Computed values

Formula  System  Method  Remark  Normalized out-of-plane polarization P/P_bulk in the middle of the film [%]
shorted FeCAP made of (111)-oriented Pca21 HfO2 and Ru(0001) electrodes  6 cation planes thick, hcp Ru strained to fit the film, abrupt single-domain model, polarization counted from cubic fluorite, with 1/2 F added for each outermost cation at its top interface, polarized toward the top interface  r2SCAN+rVV10  not checked against measurements  110